Simulation summary

## NiIrO4 [I4_1md]
r2SCAN+U results
slope of ln(magnetic moment) vs. ln(volume): 2.24
bulk modulus under hydrostatic loading: 198 GPa

## SrAlGeF [P4/nmm]
r²SCAN results
number of electrons in occupied 3p states per Al atom: 1.9
band center ε_3p − E_F of occupied Al states: -4.95 eV
number of electrons in occupied 4s states per Ge atom: 1.4
band center ε_4s − E_F of occupied Ge states: -8.08 eV
number of electrons in occupied 4p states per Ge atom: 3.5
band center ε_4p − E_F of occupied Ge states: -2.52 eV